According to DFT-PBEsol, Cd3SnS2Se2 [Cmmm] (on the lattice of Pb3SnS2Se2) (remark: without LO-TO splitting) has a top zone-centre optical mode of 146 cm⁻¹.